Calculated properties

Calculations on GdRu4Sb12 (Im-3) with PBE+U yield a largest local spin magnetic moment μ_spin of 6.930 Bohr magnetons.
As measured, unstrained Cr2O3 (R-3c) has an ordered moment of 2.8 μB (for Cr, 4.2 K). Calculations on Cr2O3 (R-3c) (-0.75% uniaxial strain along [0001]) with DFT (PBEsol) yield a largest local spin magnetic moment μ_spin of 2.526 Bohr magnetons, a strain energy of 0.337 meV atom⁻¹ and a uniaxial stress (+ tensile, − compressive) of -1.403 GPa.
Calculations on Mn2ZrTiO6 (R3) with revPBE yield a largest local spin magnetic moment μ_spin of 4.209 Bohr magnetons.
With PBE+U, we obtain for SnV4O12 (C2) a largest local spin magnetic moment μ_spin of 0.000 Bohr magnetons.